DFT results

interstitial Zn atom in the vicinity of the a-Al2O3/a-InGa3Zn2O8 interface, 4.8 Å into the amorphous Al2O3 from interface 2, bonded to 4 O at charge +2
functional: HISS
remark: one site in one model; shallow levels aren't counted
stable charge across the gap of amorphous InGa3Zn2O8: 2 e